DFT results

1. monoclinic Ge4S7O (No. 8): HSE06 calculated bandgap 1.22 eV